Computed values

1. Mo2Bi6TeO18 (space group P1, triclinic): r2SCAN net moment 0.00 μB per atom
2. Li2AuAlAs2 (space group I-42d): HSE06 net moment 0.00 μB per atom
3. Al4SiO8 (space group C2/m, monoclinic): r2SCAN net moment 0.00 μB per atom
4. Ta3RhAlScO6F12 (space group P3, trigonal): r²SCAN+rVV10 net moment 0.00 μB per atom
5. In3ZnAs3Te (space group Cm, monoclinic): r²SCAN+rVV10 net moment 0.00 μB per atom
6. Ti4VC4N (space group I4/m): r2SCAN net moment 0.00 μB per atom
7. MoNb4Hf (space group P4/mmm, tetragonal): PBEsol net moment 0.00 μB per atom
8. LiCrTe2O6 (space group P3, trigonal): r²SCANh net moment 0.00 μB per atom
9. KPrMgCdS4 (space group P3m1): r2SCAN (remark: 4f moments left out) net moment 0.00 μB per atom
10. Ni3P (space group Pnma, orthorhombic): r2SCAN net moment 0.00 μB per atom
11. Al3FeN4 (space group P6_3mc, hexagonal): r2SCAN net moment 0.00 μB per atom
12. Ba2SrCoO6 (space group P-1, triclinic): r²SCAN+U net moment 0.00 μB per atom
13. Sc3SnN (space group Pm-3m): PBEsol net moment 0.00 μB per atom
14. Ag3SbTe4 (space group I-42m): r2SCAN net moment 0.00 μB per atom
15. SrBr2·6H2O (space group P321): r²SCAN+rVV10 net moment 0.00 μB per atom
16. foordite (Nb2SnO6): r²SCAN+rVV10 net moment 0.00 μB per atom
17. AgZnPSe4 (space group I-4): r²SCAN+rVV10 net moment 0.00 μB per atom
18. V6Ti4RbCsO24 (space group R-3, rhombohedral): r²SCAN+U net moment 0.00 μB per atom
19. Zr2H3S2 (space group R3m, rhombohedral): r2SCAN net moment 0.00 μB per atom
20. ScMnCo2 (space group Fm-3m): r2SCAN net moment 1.10 μB per atom
21. SnZnCdHgCs2Sb4 (space group C222, orthorhombic): HSE06 net moment 0.00 μB per atom
22. BeTi3B4C (space group P-6m2, hexagonal): r2SCAN net moment 0.00 μB per atom
23. BeAl3As3Se (space group Pmn21): HSEsol net moment 0.00 μB per atom
24. Nb5SiAs2 (space group I4/mcm, tetragonal): r2SCAN net moment 0.00 μB per atom